First-principles data

* InGaO₃ in P6₃/mmc, phosphorus dopant on an oxygen site (3-fold site), sublattice concentration 1/18: HSE06@PBE computed largest energy gap near the Fermi level 1.145 eV, computed energy separation between the highest filled and lowest empty states 1.145 eV, total magnetic moment per cell 1 Bohr magnetons, maximum atom-resolved spin moment 0.274 Bohr magnetons; vs expt.: undoped InGaO3 (β-Ga2O3 type, C2/m): band gap = 3.3 eV (approximate)
* Ga₃AlAsSb₃ in R3m, neutral antimony on the arsenic site, 32-atom supercell: DFT-r2SCAN computed largest energy gap near the Fermi level 0.586 eV, computed energy separation between the highest filled and lowest empty states 0.586 eV
* Mg6S2Se3Te in P3m1, neutral Se vacancy (site 3 of 3), 48-atom cell: AM05 computed largest energy gap near the Fermi level 1.475 eV, computed energy separation between the highest filled and lowest empty states 1.475 eV
* InGaAlN₃ in Cm, germanium dopant on an indium site (site 1 of 2), sublattice concentration 1/6: DFT-PBE computed largest energy gap near the Fermi level 1.254 eV, computed energy separation between the highest filled and lowest empty states 0.000 eV